DFT results

| Compound | Space group | System | Functional | Result |
|---|---|---|---|---|
| NiSiZr | Imm2, No. 44 | neutral Zr interstitial, supercell of 24 atoms | GGA-PBEsol | DOS near EF (about ±0.4 eV) 0.542 states/eV per atom |
| AlHf4P | I422, No. 97 | substitutional Nb on the Hf site, substituted fraction x = 1/16 | WC | DOS near EF (about ±0.4 eV) 0.485 states/eV per atom |
| AgAu2Pd4 | P1, No. 1 | neutral Au vacancy (next to 2 Ag, 2 Au and 8 Pd), supercell of 28 atoms | r²SCAN | DOS near EF (about ±0.4 eV) 1.024 states/eV per atom |
| Ni3Ru7 | P-6m2, No. 187 | substitutional Co on the Ru site (site 2 of 4), 14.3% Co substitution | r²SCAN | DOS near EF (about ±0.4 eV) 1.088 states/eV per atom; spin polarization near EF -23.55 %; cell spin magnetic moment 3.634 Bohr magnetons; highest spin moment of any atom 1.732 Bohr magnetons |